* α-cristobalite SiO2(101) with 4.9 single silanols per nm², band of the umbrella of CH3 bonded to N (mixed with the antisymmetric deformation of CH3 bonded to N; 7 modes per cell) at the reacting site after the step Mg-O-H* + Hf(NMe2)4 → Mg-O-Hf(NMe2)3* + HNMe2 (earlier: MgCp2 binds at O-H and loses Cp as CpH, then H2O replaces the grafted group's Cp with OH, releasing CpH), 1.6 nm² cell: DFT-PBEsol (remark: not checked against measurements; the product may have lower forms; rough, from few k-points) absolute IR intensity A per cell (E ∥ surface, both directions summed) 18 km/mol